At the CCSD(T)//ωB97X-D3(BJ) level, the gas-phase dissociative ionization e⁻ + SiH(NCO) → Si(NCO) + H⁺ + 2 e⁻ (remark: not checked against measurements) shows an E_th (thermochemical, 0 K) of 16.72 eV. At the CCSD(T)//PBE0-D3(BJ) level, the gas-phase reaction SiF4(OH2) → SiF4 + H2O (remark: not checked against measurements; a ligand is only loosely held) shows a reaction enthalpy for bond cleavage at 298 K of 9.9 kJ/mol. At the ωB97M-V//ωB97X-D3(BJ) level, the gas-phase reaction InCl₂(NiPr₂)⁻ → InCl(NiPr₂) + Cl⁻ (remark: not checked against measurements) shows a dissociation energy at 0 K of 2.01 eV. According to r2SCAN, one C atom captured by the Ni monovacancy in Ni₃Al (trinickel aluminide) [Pm-3m] (remark: not checked against measurements; run without spin, though r2SCAN would give the crystal moments) has a base-10 logarithm of the number of vacancies per host atom needed to bind half of the carbon atoms at 100 °C of -3.4, a base-10 logarithm of the number of vacancies per host atom needed to bind half of the carbon atoms at 400 °C of -2.4 and a base-10 logarithm of the number of vacancies per host atom needed to bind half of the carbon atoms at 800 °C of -1.9.